formula, symmetry, method, remark, energy of mixing from Ca2Cu3NiAs4 and Ca2Mn3NiAs4 in the P-4m2 structure [meV/atom]
Ca₂Mn₂CuNiAs₄, I2₁2₁2₁, N12, doubtful: it includes the strain energy of another functional's geometry, -39.51